Simulation summary

When the N_i-V_Si associate in TiSi2 in #63 (vacant Si 4c position whose closest neighbor is Si, 2.38 Å away) is calculated with RPBE + defect scattering theory (remark: not checked against measurements), the direction-averaged residual resistivity per atomic percent in the dilute limit is 44.0 μΩ cm per at.%.
We ran RPBE + defect scattering theory on Cl on Si's site near Si on Zr's site in ZrSi2 in Cmcm (remark: not checked against measurements; less reliable, as a host atom has left its site; another form has nearly the same energy) and found that its direction-averaged residual resistivity per atomic percent in the dilute limit is 107 μΩ cm per at.%.
When interstitial C next to a vacancy of Hf in HfSi2 in Cmcm is calculated with r²SCAN + defect scattering theory (remark: not checked against measurements), the direction-averaged residual resistivity per atomic percent in the dilute limit is 80.4 μΩ cm per at.%, the residual resistivity increase per at.% of defects along [100], dilute limit is 52.1 μΩ cm per at.%, the dilute-limit defect resistivity per at.% for current along b is 135 μΩ cm per at.% and the specific residual resistivity along the c axis (dilute limit) is 53.7 μΩ cm per at.%.
We ran LAK + defect scattering theory on interstitial N next to a vacancy of Ru in RuAl in Pm-3m (remark: not checked against measurements) and found that its residual resistivity per atomic percent in the dilute limit is 10.1 μΩ cm per at.%.
We ran PBEsol + defect scattering theory on O at a vacancy of Au near Au on Al's site in Al2Au in #225 (remark: not checked against measurements; spin-orbit coupling would change it) and found that its residual resistivity per atomic percent in the dilute limit is 18.5 μΩ cm per at.%.
When the C_i-V_Ru associate in Ru in #194 is calculated with LAK + defect scattering theory, the direction-averaged residual resistivity per atomic percent in the dilute limit is 8.54 μΩ cm per at.%.
We ran r²SCAN + defect scattering theory on the rearranged defect that began as N on Al's site in Al3Ir in P63/mmc (begun on the 2b Al site) (remark: not checked against measurements; the lattice has imaginary phonons in one or more functionals; may not be converged with the cell's size; a host atom left its site as it relaxed; may depend on the cell's size) and found that its direction-averaged residual resistivity per atomic percent in the dilute limit is 118 μΩ cm per at.%, its residual resistivity increase per at.% of defects along [100], dilute limit is 111 μΩ cm per at.% and its specific residual resistivity along the c axis (dilute limit) is 131 μΩ cm per at.%.
When the C_i-V_Al associate in WAl5 in #182 (Al vacancy, Wyckoff position 6g) is calculated with PBEsol + defect scattering theory (remark: not checked against measurements; only the initial slope, as a whole at.% may add far less), the direction-averaged residual resistivity per atomic percent in the dilute limit is 51.5 μΩ cm per at.%.
When N at a vacancy of Au near Au on Al's site in AlAu in #11 (replacing one 2e Al atom whose nearest neighbor is Au at 2.59 Å, cell with β = 92°) is calculated with r²SCAN + defect scattering theory (remark: not checked against measurements; may depend on the cell's size; probably only metastable against splitting into two defects), the direction-averaged residual resistivity per atomic percent in the dilute limit is 34.0 μΩ cm per at.%, the residual resistivity increase per at.% of defects along [100], dilute limit is 55.5 μΩ cm per at.%, the dilute-limit defect resistivity per at.% for current along b is 28.8 μΩ cm per at.% and the specific residual resistivity along the c axis (dilute limit) is 17.8 μΩ cm per at.%.
We ran LAK + defect scattering theory on N at a vacancy of Pt near Pt on Si's site in PtSi in #62 (remark: not checked against measurements; the crystal distorts easily, so it may depend on the cell; may depend on the cell's size) and found that its direction-averaged residual resistivity per atomic percent in the dilute limit is 60.2 μΩ cm per at.%.
We ran LAK + defect scattering theory on the C_Mo-derived rearranged defect in MoAl5 in #167 (remark: not checked against measurements; a host atom left its site as it relaxed; another form has nearly the same energy) and found that its direction-averaged residual resistivity per atomic percent in the dilute limit is 79.4 μΩ cm per at.%.